1. CoGa2O5 (P-1): r2SCAN+U ρ 5.37 g/cc, E_compound − E_competing phases 60 meV/atom
2. monoclinic Fe1 Pd14 Th5 (#12): r²SCAN modulus of elasticity in shear 47 GPa, E 128 GPa